According to DFT (PBEsol), a (110) film of NbMnCoGa (about 10 Å thick, with Rh for the outermost Co) has a density of electronic states g(E) within roughly 0.2 eV on either side of the Fermi level of 0.714 states/eV per atom, a spin polarisation near the Fermi level of -30.79 % and a largest atomic spin magnetic moment of 2.320 μ_B.
According to r²SCAN-L, ordered TiIn0.5Ga0.5 (No. 123) has a density of electronic states g(E) within roughly 0.2 eV on either side of the Fermi level of 0.729 states/eV per atom and a Fermi-surface average of v_F of 3.311 10⁵ m/s.
According to DFT (PBEsol), Nb11Mo(010) (No. 65) (6.9-Å-thick slab) has a density of electronic states g(E) within roughly 0.2 eV on either side of the Fermi level of 1.257 states/eV per atom.
At the r2SCAN meta-GGA level, low-temperature triclinic iridium ditelluride(100) (9.1-Å-thick slab) shows a density of electronic states g(E) within roughly 0.2 eV on either side of the Fermi level of 0.395 states/eV per atom.
According to HSE06 hybrid DFT, Y4ScAu5 (No. 123) has a density of electronic states g(E) within roughly 0.2 eV on either side of the Fermi level of 0.476 states/eV per atom.
According to HSE06+D3(BJ), Pt3Se4Te2 (Cm) has a density of electronic states g(E) within roughly 0.2 eV on either side of the Fermi level of 0.199 states/eV per atom.
At the HSE06 hybrid DFT level, SrMgPd2(11-20) (No. 166) (9.0-Å-thick slab) (remark: doubtful) shows a density of electronic states g(E) within roughly 0.2 eV on either side of the Fermi level of 0.319 states/eV per atom.
According to DFT (PBEsol), Nb2MoGe6(001) (No. 21) (13.4-Å-thick slab) has a density of electronic states g(E) within roughly 0.2 eV on either side of the Fermi level of 0.605 states/eV per atom.
At the r²SCAN+SOC level, Hf6CN2(11-20) (No. 162) (11.1-Å-thick slab) shows a density of electronic states g(E) within roughly 0.2 eV on either side of the Fermi level of 0.796 states/eV per atom.
At the DFT-LDA level, a two-dimensional (2D) nanosheet of VSnSSe3 (No. 6) (2 layers thick) shows a density of electronic states g(E) within roughly 0.2 eV on either side of the Fermi level of 0.571 states/eV per atom and a largest atomic spin magnetic moment of 0.876 μ_B.
At the MGGAC level, Ba2SnBi2(001) (No. 71) (10.2-Å-thick slab) shows a density of electronic states g(E) within roughly 0.2 eV on either side of the Fermi level of 0.377 states/eV per atom.
At the DFT (PBEsol) level, Zr4PtGa(100) (No. 97) (10.0-Å-thick slab) shows a density of electronic states g(E) within roughly 0.2 eV on either side of the Fermi level of 1.235 states/eV per atom.
According to r2SCAN meta-GGA, CaMgAu4In2 (R-3m) has a density of electronic states g(E) within roughly 0.2 eV on either side of the Fermi level of 0.295 states/eV per atom.
At the HSE06 hybrid DFT level, FePt2Zn(110) (No. 123) (3.9-Å-thick slab) shows a density of electronic states g(E) within roughly 0.2 eV on either side of the Fermi level of 0.337 states/eV per atom and a largest atomic spin magnetic moment of 3.517 μ_B.
At the vdW-DF3-opt1 level, CaRuAsF(100) (No. 129) (8.1-Å-thick slab) shows a density of electronic states g(E) within roughly 0.2 eV on either side of the Fermi level of 0.378 states/eV per atom.
At the r2SCAN meta-GGA level, ditungsten boride(101) (No. 140) (5.4-Å-thick slab) shows a density of electronic states g(E) within roughly 0.2 eV on either side of the Fermi level of 0.676 states/eV per atom.